Crystal; Symmetry; Theory; Result
CoO5SrTa; C2/c, monoclinic; r2SCAN+U; maximum local spin magnetic moment μ_spin within a sphere 2.85 μB
NaYMnWO6; P21; r2SCAN+U shifted to the HSE06 gap; "nc(589 nm) 2.14; RI (589 nm, ⊥ bc plane) 2.21; RI at 589 nm (along b) 2.25"
C36 Laves phase Fe2Sc; -; DFT (r2SCAN); "elastic constant C11 205 GPa; elastic constant C12 73.3 GPa; elastic constant C13 65.0 GPa; elastic constant C33 215 GPa; elastic constant C44 52.1 GPa"
LuOF; P21/c; hybrid DFT (HSE06); "computed minimum direct band gap 6.55 eV; computed band gap including spin-orbit coupling 6.43 eV; computed minimum direct band gap with spin-orbit coupling 6.52 eV"
BaMn2O5Sr; P4/mmm, tetragonal; r2SCAN+U; "barium 5p occupation number per atom 5.9; DOS-weighted average of E − E_VBM over occupied Ba 5p states -10.57 eV; manganese 3d occupation number per atom 5.0; DOS-weighted average of E − E_VBM over occupied Mn 3d states -3.36 eV; oxygen 2p occupation number per atom 5.2; DOS-weighted average of E − E_VBM over occupied O 2p states -2.35 eV"
Hf2Pd9Sb; P4/mmm; DFT (r2SCAN); "reflectance at a wavelength of 450 nm 60 %; reflectance at a wavelength of 550 nm 58 %; reflectance at a wavelength of 633 nm 57 %; reflectance at a wavelength of 650 nm 56 %"
As3Ba6P; P2_1/c, monoclinic; r2SCAN+rVV10; "electron DOS effective mass 0.27 m_e; effective DOS Nc (T = 300 K) 3.6e+18 cm⁻³; energy separation to the next conduction band 0.71 eV; effective mass of holes 1.8 m_e; valence-band density-of-states effective mass 1.8 m_e; effective valence band density of states (300 K) 6.1e+19 cm⁻³"
Cl8KSn2Ti; P2/m, monoclinic; r2SCAN+U+rVV10; "mean Bader basin volume V_Bader of K 20.2 Å3; mean Bader basin volume V_Bader of Ti 9.7 Å3; mean Bader basin volume V_Bader of Sn 23.0 Å3; mean Bader basin volume V_Bader of Cl 32.5 Å3"